Simulation summary

- PtAl4Si (R-3m), neutral native Si interstitial, 24-site supercell: HISS (remark: doubtful) near-Fermi-level density of states (DOS, window half-width ≈ 0.4 eV) 0.199 states/eV per atom
- ordered GeS0.5Se0.5 (P3m1), neutral Se vacancy defect (site 3 of 3), 48-atom supercell, elemental reference states: hybrid DFT (HSE06) (remark: doubtful: it includes the strain energy of another functional's geometry) defect formation energy 1.98 eV
- WFe2Al (P4/mmm), (110) surface, 16.1 Å film: HSEsol electron work function 4.96 eV
- YAlC(110) (Cmcm), 9.7 Å thin film: r2SCAN+SOC computed E_g 0.00 eV
- NiGe2(311) (Fm-3m), 8.5 Å thin film: DFT (LDA) electron work function 4.95 eV
- Pd6CuAl2 (Fmmm): PET-MAD-S 1.6 (machine-learned potential) Hill-averaged shear modulus G_H 55.68 GPa, VRH Young's modulus 148.2 GPa, Poisson's ratio (Hill) 0.331, longitudinal wave speed c_L in a polycrystal 4.731 km s⁻¹, S-wave velocity of the polycrystalline material 2.380 km s⁻¹, Debye characteristic temperature from elastic data 328.2 K
- LiAlP2S6, Te on the P site in a sheet, on 1 of 8 sublattice sites: DFT (r2SCAN) total magnetization of the cell 1 μ_B, maximum site-projected spin moment 0.281 μ_B
- Zr4InC2S (P-6m2), neutral S vacancy defect, 32-atom supercell, elemental reference states: MS0 (remark: doubtful: it includes the strain energy of another functional's geometry) defect formation energy 4.21 eV